Calculated properties

Task: estimate the r2SCAN+rVV10 result for Bi2Se5Sr2 [P-3m1].
Answer: highest phonon frequency 212 cm-1, highest longitudinal phonon frequency at gamma 212 cm-1, mean phonon frequency 111 cm-1, Debye temperature of the mean phonon frequency 212 K, widest phonon gap 0 cm-1 and zero point energy 20.6 meV/atom

Q: What does r2SCAN give for Mn5GaSe8 [F-43m]?
A: The highest phonon frequency is 256 cm-1, the mean phonon frequency is 145 cm-1, the Debye temperature of the mean phonon frequency is 278 K, the widest phonon gap is 10 cm-1, the zero point energy is 26.9 meV/atom and the isochoric specific heat at 298 K is 0.341 J/(g K).

Q: What does r2SCAN+rVV10 give for GaSiAsS [P3m1]?
A: The highest phonon frequency is 459 cm-1, the mean phonon frequency is 237 cm-1, the Debye temperature of the mean phonon frequency is 455 K, the widest phonon gap is 68 cm-1, the zero point energy is 44.1 meV/atom and the isochoric specific heat at 298 K is 0.428 J/(g K).

Q: What does r2SCAN give for tetragonal dysprosium orthoniobate?
A: The highest phonon frequency is 831 cm-1 and the highest longitudinal phonon frequency at gamma is 830 cm-1.

Q: What does r2SCAN+U give for hübnerite (manganese(II) tungstate)?
A: The highest phonon frequency is 883 cm-1, the highest longitudinal phonon frequency at gamma is 882 cm-1, the mean phonon frequency is 375 cm-1, the Debye temperature of the mean phonon frequency is 720 K, the widest phonon gap is 0 cm-1 and the zero point energy is 69.8 meV/atom.

Q: What does r2SCAN give for La3O3S [R-3]?
A: The highest phonon frequency is 499 cm-1, the highest longitudinal phonon frequency at gamma is 494 cm-1, the mean phonon frequency is 230 cm-1, the Debye temperature of the mean phonon frequency is 442 K, the widest phonon gap is 0 cm-1 and the zero point energy is 42.8 meV/atom.

Q: What does r2SCAN give for GeO6SbSc [P42nm]?
A: The highest phonon frequency is 804 cm-1, the mean phonon frequency is 409 cm-1, the Debye temperature of the mean phonon frequency is 785 K, the widest phonon gap is 12 cm-1, the zero point energy is 76.1 meV/atom and the isochoric specific heat at 298 K is 0.480 J/(g K).

Task: estimate the r2SCAN+rVV10 result for SnCl2·2H2O [P21/c].
Answer: highest phonon frequency 3643 cm-1, highest longitudinal phonon frequency at gamma 3643 cm-1, mean phonon frequency 877 cm-1, Debye temperature of the mean phonon frequency 1682 K, widest phonon gap 1323 cm-1 and zero point energy 163.0 meV/atom